Calculated properties

At the transition-state theory on r²SCAN+rVV10 level, the reaction [CH2O3S]H* + RuO4 → [CH2O3S]ORuO2(OH)* at a full inhibitor layer of methanesulfonic acid (bound by MeSO3H + OH* → CH3SO3* + H2O; 3.4 per nm²) on a-SiO<sub>2</sub> with a surface OH coverage of 4.1 per nm² (in-plane cell area 1.45 nm², pressure of the gas 10 Pa) (remark: not checked against measurements; an unconfirmed saddle; one patch of a glass that a learned potential made; the slab has a lower form; with estimated vibrations) shows an activation energy of the reaction from the adsorbed state, from the local Arrhenius slope at 250 °C of 1.33 eV, a log10 of the pre-exponential factor for the reaction from the adsorbed state in s⁻¹ at 250 °C of 11.5, a base-10 logarithm of the unimolecular rate constant from the adsorbed state in s⁻¹ at 250 °C of -1.4, a log10 of the rate constant of the reverse reaction in s⁻¹ at 250 °C of -6.9 and a log10 of the reactive sticking coefficient at 250 °C of -12.5.